DFT results

| crystal | symmetry | theory | result |
|---|---|---|---|
| BiNiO₂F | No. 99 | r2SCAN+rVV10 | largest local moment 1.59 μB; μ_0M_s 0.00 T; energy by which FM order is favored over the best competing order -76 meV per magnetic atom |
| Ca₃Co₂O₅ | No. 5 | r2SCAN+U | calculated density 4.24 g/cm³; E_compound − E_competing phases 89 meV/atom |
| Mg2Ti(CN2)N2 | C2/m | r2SCAN+rVV10 | magnetic moment per atom 0.00 μ_B/atom |
| LiCr2O4 | Fd-3m | r2SCAN+U | volume per atom 9.9 Å3/atom |